First-principles data

| Formula | Symmetry | System | Method | Remark | Result |
|---|---|---|---|---|---|
| ScZnAlO4 (scandium zinc aluminum oxide) | R3m | (0001) biaxial strain, ε = +1% | rigid-ion Morse (force field) | - | strain energy 1.950 meV atom⁻¹; half-trace of the in-plane stress tensor (compression negative) 2.870 GPa |
| Pb2ZrGeO6 | Amm2 | (100) biaxial strain, ε = -1.2% | DFT-PBEsol | - | strain energy 1.871 meV atom⁻¹; half-trace of the in-plane stress tensor (compression negative) -1.630 GPa |
| BaTiO3 | Amm2 | -0.75% uniaxial strain along [001] | PET-OMat-S+D3(BJ) (machine-learned potential) | - | strain energy 0.370 meV atom⁻¹; longitudinal stress in uniaxial tension (+) or compression (−) -1.250 GPa |
| Al2NP | P3m1 | (0001) biaxial strain, ε = -0.75% | DFT-r2SCAN | - | strain energy 1.351 meV atom⁻¹; half-trace of the in-plane stress tensor (compression negative) -1.953 GPa |
| 4H-SiC | P63mc | uniaxial strain ε = +1% along [0001] | DFT-r2SCAN | - | strain energy 1.768 meV atom⁻¹; longitudinal stress in uniaxial tension (+) or compression (−) 5.588 GPa |
| Ga6N5P | Cm | +2% biaxial strain in the (001) plane | PET-MAD-S 1.6 (machine-learned potential) | - | strain energy 8.659 meV atom⁻¹; half-trace of the in-plane stress tensor (compression negative) 5.446 GPa |
| tetragonal NaNbO3 | P4/mbm | (110) biaxial strain, ε = +2% | DFT-PBE | - | strain energy 11.46 meV atom⁻¹; half-trace of the in-plane stress tensor (compression negative) 7.549 GPa |
| alpha-LiAlO2 | - | uniaxial strain ε = -1.5% along [0001] | DFT-r2SCAN | - | strain energy 1.540 meV atom⁻¹; longitudinal stress in uniaxial tension (+) or compression (−) -4.155 GPa |
| SrCaTi2O6 | Cmcm | -1% biaxial strain in the (001) plane | rigid-ion Morse (force field) | - | strain energy 2.005 meV atom⁻¹; half-trace of the in-plane stress tensor (compression negative) -2.768 GPa |
| CsCl-type LuIr | - | (001) biaxial strain, ε = +1% | PET-OMat-S (machine-learned potential) | - | strain energy 2.293 meV atom⁻¹; half-trace of the in-plane stress tensor (compression negative) 2.074 GPa |
| Mg4MnO5 (magnesium manganese oxide) | I4/mmm | (001) biaxial strain, ε = +2% | MACE-MPA-0 (machine-learned potential) | - | strain energy 5.870 meV atom⁻¹; half-trace of the in-plane stress tensor (compression negative) 4.463 GPa |
| Sr2MgMoO6 | I4/m | +2.4% uniaxial strain along [100], other dimensions held | DFT-PBEsol | - | strain energy 4.985 meV atom⁻¹; longitudinal stress in uniaxial tension (+) or compression (−) 5.341 GPa |
| Sr2HfSnO6 (strontium hafnium tin oxide) | I4/m | uniaxial strain ε = -3% along [110] | DFT-PBE | - | strain energy 9.836 meV atom⁻¹; longitudinal stress in uniaxial tension (+) or compression (−) -7.526 GPa |
| Hf9W4S (hafnium tungsten sulfide) | P63/mmc | (0001) biaxial strain, ε = -2% | MACE-MPA-0 (machine-learned potential) | - | strain energy 8.699 meV atom⁻¹; half-trace of the in-plane stress tensor (compression negative) -3.439 GPa |
| Ag-Cu-In-Sn compound Ag4CuInSn2 | Pm | (010) in-plane biaxial strain of -3%, no out-of-plane cell relaxation | DFT-PBEsol | doubtful | strain energy 19.84 meV atom⁻¹ |
| In3NPAs | Imm2 | sheared by +4.5% between the [010] and [001] axes | DFT-PBE | - | strain energy 5.580 meV atom⁻¹; shear stress 1.687 GPa |
| Hf2SSe3 | P3m1 | (0001) biaxial strain, ε = -0.5% | optB88-vdW | - | strain energy 0.567 meV atom⁻¹; half-trace of the in-plane stress tensor (compression negative) -0.741 GPa |
| Cd2Zn3S5 (cadmium zinc sulfide) | R3m | (11-20) in-plane biaxial strain of -3%, no out-of-plane cell relaxation | Stillinger-Weber (force field) | - | strain energy 25.85 meV atom⁻¹; half-trace of the in-plane stress tensor (compression negative) -6.882 GPa |
| zinc-blende InP | - | (110) biaxial strain, ε = +2.4% | PET-MAD-S 1.6 (machine-learned potential) | - | strain energy 11.26 meV atom⁻¹; half-trace of the in-plane stress tensor (compression negative) 2.888 GPa |
| In2Ga2SSe3 | - | two-dimensional structure, strained +1.2% along both in-plane axes | PET-OMat-S (machine-learned potential) | - | strain energy 2.204 meV atom⁻¹; mean in-plane stress (σxx + σyy)/2 (negative in compression) 0.861 N/m |
| Sr2HfNbO6 (strontium hafnium niobium oxide) | P4/mmm | uniaxial strain ε = +2.25% along [110] | PET-OMAD-S (machine-learned potential) | - | strain energy 6.190 meV atom⁻¹; longitudinal stress in uniaxial tension (+) or compression (−) 6.403 GPa |
| FeCoNi2 | Cm | +2% biaxial strain in the (001) plane | MACE-MPA-0 (machine-learned potential) | - | strain energy 7.636 meV atom⁻¹; half-trace of the in-plane stress tensor (compression negative) 5.220 GPa |
| TiW2NbO8 (titanium tungsten niobium oxide) | Pmmm | uniaxial strain ε = +2% along [010] | MACE-MPA-0 (machine-learned potential) | doubtful: it relaxed to a cell whose proportions differ from the given one's by over 8% | strain energy 3.771 meV atom⁻¹; longitudinal stress in uniaxial tension (+) or compression (−) 5.062 GPa |
| Pd-Co compound PdCo3 | R-3m | (0001) biaxial strain, ε = -2.25% | DFT-PBE | doubtful | strain energy 16.11 meV atom⁻¹ |